## rhombohedral BBe2F2O3Tl [R32, rhombohedral]
GGA-PBE results
calculated smallest direct gap: 4.865 eV

## monoclinic Ag2CuSn [P21/m, monoclinic], +3% (001) biaxial strain
PET-MAD-S 1.6 (machine-learned potential) results
energy relative to the unstrained cell: 5.445 meV/atom
mean in-plane stress, positive in tension: 1.688 GPa

## hexagonal Ga6N5P [P-6m2, hexagonal]
PET-OMat-S+D3(BJ) (machine-learned potential) results
volume: 17.1 Å³ per atom

## monoclinic Al2Ga3InSb6 [Cm, monoclinic], -1.6% uniaxial strain parallel to [010]
GGA-PBEsol results
energy relative to the unstrained cell: 1.890 meV/atom
uniaxial stress, positive in tension: -1.244 GPa

## Au3Se2 [Cmm2], on the lattice of Cu3Se2
GGA-PBE results
density of states within about 0.2 eV of the Fermi level: 0.481 states/eV per atom

## LaLuAl2O6 [I-42m], +3.6% uniaxial strain along [001], other dimensions held
GGA-PBEsol results
mean electron mass: 0.73 electron masses

## NiVTe4 [P21/m], +2.4% uniaxial strain along [010]
MACE-MPA-0 (machine-learned potential) results
energy relative to the unstrained cell: 1.494 meV/atom
uniaxial stress, positive in tension: 0.811 GPa

## ThOs2Ge2 [I4/mmm]
GGA-PBEsol results
elastic constant C33: 277.8 GPa
elastic constant C44: 82.64 GPa
Poisson's ratio (Hill average): 0.310
longitudinal speed of sound in a polycrystal: 4.543 km/s
transverse speed of sound in a polycrystal: 2.382 km/s
elastic Debye temperature: 302.5 K

## trigonal Hf2MoN3 [P-3m1, trigonal]
GGA-PBEsol results
density of states within about 0.2 eV of the Fermi level: 0.439 states/eV per atom

## tetragonal CCaFeO2 [P4/mmm, tetragonal]
SevenNet-0 (machine-learned potential) results
elastic constant C44: 35.61 GPa

## rutile vanadium dioxide
r²SCAN results
density of states within about 0.2 eV of the Fermi level: 0.454 states/eV per atom
spin polarisation near the Fermi level: 100 %
largest spin moment on one atom: 0.888 μB

## trigonal Al2InP3 [P3m1, trigonal], at a pressure of 8 GPa
GGA-PBE results
calculated band gap: 1.06 eV